Calculated properties

[r2SCAN+rVV10] a-HfSiO4, reaction Hf-O + H2 → Hf-H + H-O of one molecule with one Hf-O bond, one representative bond of length 2.24 Å between the attacked Hf (bound to 6 O) and the departing O (bound to 1 Si and 2 Hf, at 104° and 127° to the bond) (remark: a learned potential made the glass; the attacked bond doesn't fully break): ZPE(TS) − ZPE(free gas) − ZPE(empty glass) = 0.15 eV
[r2SCAN+rVV10] AlN(0001), with NH2 on three in four of the top Al atoms and NH3 on the rest, carrying the product of N-H* + Ru(EtCp)2 → N-Ru(EtCp)* + EtCpH, reaction Ru(EtCp)* + H2 → RuH* + EtCpH, lateral cell area: 1.00 nm² (remark: the polar slab has an unscreened field; the precursor's own reaction is doubtful; the reference surface relaxed to a lower form): ZPE contribution to the energy of the transition state measured from the separated reactants = 0.15 eV
[r2SCAN+rVV10] Si32P4O74 model of phosphosilicate glass with one phosphorus atom per eight silicon atoms, reaction P-O + H2 → P-H + H-O of one molecule with one P-O bond, site selected as typical, P–O distance 1.59 Å, first shell of 4 O for the attacked P and 2 P for the leaving O, P–O–P = 133° (remark: the glass is a bond-switching model; the highest of 2 saddles; the H passes by way of another atom; a higher saddle may lie on the way): ZPE(TS) − ZPE(free gas) − ZPE(empty glass) = 0.13 eV
[r2SCAN+rVV10] a-Si4O5N2, reaction Si-N + HF → Si-F + H-N of one molecule with one Si-N bond, attack on Si bonded to 3 N and 1 O, cleaving one 1.62 Å bond to N that bridges 2 Si at 142°, site chosen for low TS energy (remark: a learned potential made the glass; the highest of 3 saddles; rough, as the saddle's unstable mode wasn't resolved; the attacked bond doesn't fully break; a higher saddle may lie on the way): ZPE(TS) − ZPE(free gas) − ZPE(empty glass) = -0.01 eV
[r2SCAN+rVV10] amorphous sp²-bonded BN, reaction B-N + HF → B-F + H-N of one molecule with one B-N bond, at one 1.48 Å bond picked for a low transition state, with the attacked B bonded to 3 N, and the leaving N to 3 B at angles of 102° and 143° to the bond (remark: the glass is a bond-switching model; the highest of 2 saddles; the H passes by way of another atom): ZPE(TS) − ZPE(free gas) − ZPE(empty glass) = 0.03 eV
[r2SCAN+rVV10] borophosphosilicate glass with three B and two P to 14 Si (modelled as Si28B6P4O75), reaction P-O + NH3 → P-NH2 + H-O of one molecule with one P-O bond, at one 1.57 Å bond picked as typical, with the attacked P bonded to 4 O, and the leaving O to 1 P and 1 Si at an angle of 138° to the bond (remark: the glass is a bond-switching model; the highest of 2 saddles; the H passes by way of another atom; a higher saddle may lie on the way): ZPE(TS) − ZPE(free gas) − ZPE(empty glass) = 0.02 eV
[r2SCAN+rVV10] a-Si3N4, reaction Si-N + H2S → Si-SH + H-N of one molecule with one Si-N bond, for one representative 1.81 Å Si–N bond, attacked Si coordinated by 4 N, leaving N by 3 Si, at 114° and 125° to the breaking bond (remark: a learned potential made the glass; other bonds change too; the highest of 2 saddles; a higher saddle may lie on the way): ZPE(TS) − ZPE(free gas) − ZPE(empty glass) = 0.19 eV
[r2SCAN+rVV10] a-SiCN:H with 39 at.% H (modeled as Si36N22C28H54), reaction Si-N + NH3 → Si-NH2 + H-N of one molecule with one Si-N bond, single representative site, d(Si–N) = 1.77 Å, attacked Si coordination: 1 N + 3 C, leaving N coordination: 3 Si, ∠Si–N–Si = 113° and 119° to the breaking bond (remark: the glass is a bond-switching model; rough, as the saddle's unstable mode wasn't resolved): ZPE(TS) − ZPE(free gas) − ZPE(empty glass) = 0.07 eV
[r2SCAN+rVV10] a-Hf2Si2O5N2, reaction Si-N + H2O → Si-OH + H-N of one molecule with one Si-N bond, at one 1.69 Å bond picked as typical, with the attacked Si bonded to 3 O and 1 N, and the leaving N to 2 Si and 1 Hf at angles of 121° and 139° to the bond (remark: a learned potential made the glass; the attacked bond doesn't fully break): ZPE(TS) − ZPE(free gas) − ZPE(empty glass) = -0.02 eV
[r2SCAN+rVV10] bare Si(001)-2×1 surface, reaction PH3(g) → PH2* + H* (dissociative adsorption; PH2 goes to the Si atom and H to the Ga atom) at the two atoms of one dimer (bare Si and bare Ga), 2.36 nm² slab cell: difference in zero-point energy between the transition state and the separated reactants = -0.04 eV, change in zero-point energy from the separated reactants to the product = 0.02 eV
[r2SCAN+rVV10] fluorine-passivated β-Ga2O3(010) with 11.6 fluorine atoms per nm², ligand transfer F* + Al(CH3)3 → CH3* + AlF(CH3)2, which hands CH3 to a top Ga atom (originally bonded to 3 F and 2 O), lateral cell area of 1.37 nm² (remark: the saddle may be that of another motion; the surface is metastable, as it has a lower form): ΔZPE‡ (separated reactants → TS) = 0.06 eV
[r2SCAN+rVV10] α-cristobalite SiO2(101) with single silanols (one OH per surface Si) at 4.9 per nm², reaction La-O-H* + Hf(NMe2)4 → La-O-Hf(NMe2)3* + HNMe2 (next cycle's ligand exchange; following O-H* + LaCp3 → O-La(C5H5)2* + CpH and then O-La(C5H5)2* + H2O → O-La(C5H5)(OH)* + CpH and then O-La(C5H5)(OH)* + H2O → O-La(OH)2* + CpH; the grafted La is bonded to two O and two OH of the surface), 1.63 nm² slab cell: difference in zero-point energy between the transition state and the separated reactants = -0.01 eV, change in the reaction energy on including ZPE, for separated reactants going to separated products = 0.09 eV
[r2SCAN+rVV10] a-ZrO2, reaction Zr-O + NH3 → Zr-NH2 + H-O of one molecule with one Zr-O bond, for one representative 2.02 Å Zr–O bond, attacked Zr coordinated by 7 O, leaving O by 3 Zr, at 107° and 145° to the breaking bond (remark: a learned potential made the glass; other bonds change too; rough, as the saddle's unstable mode wasn't resolved; the attacked bond doesn't fully break): ZPE(TS) − ZPE(free gas) − ZPE(empty glass) = 0.10 eV